DFT results

Formula, Space group, Case, Functional, Remark, Result
AgIrPt2Se6, "P-31m, no. 162", -, r2SCAN+rVV10, -, elastic shear modulus 23 GPa; Young's modulus E 60 GPa
Co2Pt7(0001) surface, "P-31m, no. 162", slab: large, RPBE, -, E_ad of H using RPBE -0.03 eV; RPBE E_ad(CO) -0.97 eV; relative adsorption energy E_ad(H) − E_ad(CO) at the RPBE level 0.94 eV
BeHf5N3, "P3m1, no. 156", -, r2SCAN, -, density ρ 12.59 g/cm3; decomposition energy (negative if stable) 81 meV atom⁻¹; crystal binding energy relative to isolated atoms 6.86 eV atom⁻¹; DOS(E_F) 0.24 per eV per atom
HoTe3, "P-3m1, no. 164", -, r2SCAN+D4, -, formation energy from the elements -0.92 eV atom⁻¹
RuOsTe4, P21/c, -, r2SCAN+rVV10, -, formation energy from the elements -0.28 eV atom⁻¹
AuN2Re(01-12) surface, "R-3m, no. 166", -, r2SCAN, -, surface energy γ 0.52 J m⁻²
AsNiZn(102) surface, "P-42m, no. 111", no spin, r2SCAN, -, surface energy γ 0.86 J m⁻²
Cu2In3Sr3, "C2/m, no. 12", -, r2SCAN, -, density ρ 5.42 g/cm3; decomposition energy (negative if stable) 49 meV atom⁻¹; crystal binding energy relative to isolated atoms 2.92 eV atom⁻¹; DOS(E_F) 0.48 per eV per atom
AlB4Co4, "Immm, no. 71", -, r2SCAN, the magnetic order is undecided, largest atomic magnetic moment 0.34 Bohr magnetons; spontaneous magnetization 0.00 T; abs((N_↑ − N_↓)/(N_↑ + N_↓)) at E_F 0.00 %; energetic preference for ferromagnetism over the lowest-lying alternative ordering -2 meV per magnetic atom
Fe7Ga3(510) surface, "C2/m, no. 12", -, r2SCAN, -, work function Φ 4.68 eV
Br2Cl2MgRb2, "I4/mmm, no. 139", -, r2SCAN, -, density ρ 3.10 g/cm3; decomposition energy (negative if stable) 63 meV atom⁻¹; crystal binding energy relative to isolated atoms 3.24 eV atom⁻¹
RbBaTa2Nb3O9, P4mm, -, r2SCAN, -, density ρ 7.94 g/cm3; decomposition energy (negative if stable) 10 meV atom⁻¹; crystal binding energy relative to isolated atoms 6.70 eV atom⁻¹; DOS(E_F) 0.20 per eV per atom